trigonal CdVSbO₆ (space group P3̄1c, no. 163) / r²SCAN / cell volume per atom 12.1 Å³/atom
monoclinic Ca₃CePu₂N₆ (space group C2/m, no. 12) / r²SCAN / N_V (300 K) 1.1e+20 cm^-3 / energy separation to the next valence band of the same spin 0.15 eV / depth of the opposite-spin valence-band top below the VBM 1.17 eV